Simulation summary

Compound	Symmetry	System	Theory	Remark	Result
BaPbS₂	R3̄m, rhombohedral	uniaxially strained by -3% along [112̄0], zero transverse strain	PBEsol	doubtful	hole conductivity effective mass (directional harmonic mean) 0.335 m0
Si₃Ge₃N₈	Pm, monoclinic	+1% (001) biaxial strain, out-of-plane dimension fixed	PBE	-	hole conductivity effective mass (directional harmonic mean) 1.267 m0; direction-averaged in-plane stress σip (positive for tension) 4.634 GPa